Calculated properties

Calculations on NaSrHgCdGeBi (P2_1/m, #11) (start: HSE06) with G0W0@HSE06 with spin-orbit coupling yield an energy margin of the topological classification (G0W0) of 0.13 eV.

With G0W0@HSE06 with spin-orbit coupling, we obtain for titanium diantimonide (I4/mcm, #140) (start: HSE06) an energy margin of the topological classification (G0W0) of 0.00 eV.

Calculations on HfPdSi (Pnma, #62) (start: HSE06) with G0W0@HSE06 with spin-orbit coupling yield an energy margin of the topological classification (G0W0) of 1.29 eV, an E_inv (G0W0, negative for inverted bands) of -1.29 eV and a lasting inversion energy from one-shot GW of -1.29 eV.

With G0W0's levels and their symmetry (from r²SCAN, with HSE06's spin-orbit coupling), we obtain for CdSnSb2 (I-42d, #122) (start: r²SCAN) an energy margin of the topological classification (G0W0) of 0.06 eV and an E_inv (G0W0, negative for inverted bands) of -0.06 eV.